Simulation summary

DFT (r2SCAN) run on wurtzite AlN [P63mc], B on Al's site next to a vacancy of N, charge -1, C1 symmetry finished: ⟨d(B–N)⟩ over 2 N neighbors of the defect B = 1.544 Å, total magnetic moment (spin contribution) = 0 μ_B